DFT results

OH-functionalized amorphous SiO2 (4.1 groups/nm²), reaction O-Si(NCO)3* + H2O → O-Si(NCO)2(OH)* + HNCO (co-reactant's ligand exchange; following O-H* + Si(NCO)4 → O-Si(NCO)3* + HNCO; the grafted Si is bonded to one O of the surface), 1.45 nm² cell; r2SCAN+rVV10 (remark: one patch of a glass that a learned potential made; charges from the smooth valence density); Bader charge of the reacting Si atom at the transition state 3.21 e; Bader charge of the reacting N atom at the transition state -1.62 e